DFT results

SnTe5 (space group C2), (111) surface by r2SCAN → surface energy per unit area 0.15 J/m2
LaAg3S3 (space group R-3), (11-23) surface by r2SCAN → surface energy per unit area 0.33 J/m2
HfMn2S6 (space group No. 164) by r²SCAN+rVV10 → heat of formation -1.10 eV atom⁻¹
TiOsGe (space group Ima2), (101) surface by r2SCAN → r²SCAN adsorption energy E_ads of molecularly adsorbed H2O -0.99 eV
(0 1 0) FeGeMn4 surface (space group No. 65) by r2SCAN → meta-GGA (r2SCAN) adsorption energy for *H -0.45 eV, meta-GGA (r2SCAN) adsorption energy for *N -1.99 eV, E_ads(H) − E_ads(N) (r2SCAN) 1.55 eV
Co2MgNi2Y (space group No. 44) by r²SCAN+rVV10 → net magnetic moment μ 0.56 μB/atom
F48Mo7Ta (space group No. 87) by r2SCAN → volume per atom 16.2 A^3/atom
Pt9Cu3B5 (space group P-62m), (10-10) surface, slab: large by BEEF-vdW, on RPBE's structures → energy of adsorption Ead of hydrogen at the BEEF-vdW level -0.37 eV, energy of adsorption Ead of sulfur at the BEEF-vdW level -1.589 eV, ΔE_H* − ΔE_S* from BEEF-vdW 1.21 eV
(1 0 0) CuLuO3 surface (space group No. 62) by r2SCAN → surface energy per unit area 1.21 J/m2
Ba2Ca2P3 (space group No. 12) by r²SCAN+rVV10 → net magnetic moment μ 0.00 μB/atom
(1 1 0) Ga2GeSe surface (space group No. 122) by the study of adsorption in HSE06+D4 (starting from r²SCAN+rVV10's structures) → E_ads of CO (HSE06+D4) -0.38 eV
Fe2MoO4 (space group No. 74) by r2SCAN → ρ 5.82 g cm⁻³, decomposition energy (negative if stable) 121 meV/atom, cohesive energy (E_coh) 5.36 eV atom⁻¹